Crystal & Symmetry & System & Theory & Remark & Result \\
\hline
Mn3Pd4Zn & I4/mmm & In replacing Zn (In(Zn)), substitution level 1/4 & r2SCAN meta-GGA & - & DOS within ~0.4 eV of E_F 0.309 states/eV per atom; spin polarisation of the electronic states near the Fermi level 3.43 %; total spin moment per cell 0.271 μ_B; maximum local spin moment 4.256 μ_B \\
SrPt3Ga4 & P4/mmm & - & r2SCAN+SOC & - & DOS within ~0.4 eV of E_F 0.412 states/eV per atom \\
A15 W3Si & - & - & DFT (PBEsol) & - & DOS within ~0.4 eV of E_F 0.434 states/eV per atom \\
TiMoS2Se2 & P3m1 & P replacing S (P(S)) (next to 3 Ti), substitution level 1/8 & MGGAC & - & DOS within ~0.4 eV of E_F 0.179 states/eV per atom \\
SrCa2LaNi & P4/mmm & neutral Ni vacancy defect (Vac(Ni)), 30-atom simulation cell & SOGGA & - & DOS within ~0.4 eV of E_F 1.021 states/eV per atom \\
VIrO5 & C2/c & neutral Ir vacancy defect (Va(Ir)), 28-atom simulation cell & HSE06 hybrid DFT & - & DOS within ~0.4 eV of E_F 0.102 states/eV per atom; spin polarisation of the electronic states near the Fermi level 15.84 %; total spin moment per cell 1 μ_B; maximum local spin moment 1.073 μ_B \\
Pd5BiAs & P4/mmm & neutral Bi on the As site (Bi(As)), 28-atom simulation cell & DFT (PBEsol) & - & DOS within ~0.4 eV of E_F 0.527 states/eV per atom \\
Zr8CN7 & P4/mmm & neutral N vacancy defect (Vac(N)) (site 3 of 4), 32-atom simulation cell & DFT (PBEsol) & - & DOS within ~0.4 eV of E_F 0.326 states/eV per atom \\
Y2PtSi & Amm2 & - & HSE06 hybrid DFT & - & DOS within ~0.4 eV of E_F 0.480 states/eV per atom \\
Pt5GaAs & P4/mmm & - & DFT (PBEsol) & - & DOS within ~0.4 eV of E_F 0.229 states/eV per atom \\
MgSc2ZrO & P2/m & - & BEEF-vdW & - & DOS within ~0.4 eV of E_F 0.680 states/eV per atom \\
ScRh2CoC & P4/mmm & Pd replacing Rh (Pd(Rh)), substitution level 1/12 & vdW-DF3-opt2 & - & DOS within ~0.4 eV of E_F 0.425 states/eV per atom \\
CoPd2 & I4/mmm & neutral Pd vacancy, 27-atom cell & DFT (PBEsol) & - & DOS within ~0.4 eV of E_F 1.100 states/eV per atom; spin polarisation of the electronic states near the Fermi level -63.70 %; total spin moment per cell 23.96 μ_B; maximum local spin moment 2.093 μ_B \\
BaNi2Al9 & P6/mmm & - & HSE06 hybrid DFT & - & DOS within ~0.4 eV of E_F 0.286 states/eV per atom \\
A15 Nb3Pt & Pm-3n & Ni substituting for Pt, 25% Ni & AM05 & doubtful: the average over energy may be far from the value at the Fermi level itself, and can even change the other way & DOS within ~0.4 eV of E_F 1.085 states/eV per atom \\
Zn3InFeO6 & R3m & neutral O vacancy defect (Vac(O)) (site 4 of 6), 33-atom simulation cell & r2SCAN meta-GGA & not the ground state & DOS within ~0.4 eV of E_F 0.143 states/eV per atom; spin polarisation of the electronic states near the Fermi level 19.28 %; total spin moment per cell 13.85 μ_B; maximum local spin moment 4.021 μ_B \\